Bi₅SbSe₃Te₆ [#8], two-dimensional structure, 2L by DFT-LDA (remark: doubtful) => electron affinity (EA) 4.88 eV
BaAg₂SnS₂Se₂ [#5], (100) facet, 12.3 Å thick film by DFT (PBEsol) => electron affinity (EA) 4.14 eV
VGaO₃ [#63], (010) facet, 12.1 Å thick film by HSE06 hybrid DFT (remark: not the ground state) => electron affinity (EA) 2.43 eV
RbGeF₂Cl [#11], (010) facet, 18.0 Å thick film by HSE06 hybrid DFT => electron affinity (EA) 1.92 eV
KNa₂P [#225], (110) facet, 10.1 Å thick film by r2SCAN meta-GGA => electron affinity (EA) 2.04 eV
CoCl₃ [#12], two-dimensional structure, number of layers: 1 by HISS => electron affinity (EA) 4.76 eV
NaZnAsO₄ [#82], (100) facet, 10.2 Å thick film by HSE06 hybrid DFT => electron affinity (EA) 3.68 eV
SrS3 [Aea2], (100) surface, 6.7 Å film by optB88-vdW => electron affinity (EA) 3.98 eV
Mn2NiO8, Tc substituting for Mn in a sheet, 1 in 6 by PBEsol+U => electron affinity (EA) 6.46 eV
Mg₃Bi₂ [#167], (0001) facet, 11.5 Å thick film by LAK => electron affinity (EA) 4.31 eV
HgGeS [P3m1], (11-20) surface, 10.7 Å film by MS1 => electron affinity (EA) 4.17 eV
InSbS [#8], two-dimensional structure, number of layers: 1 by TASK (remark: doubtful) => electron affinity (EA) 4.93 eV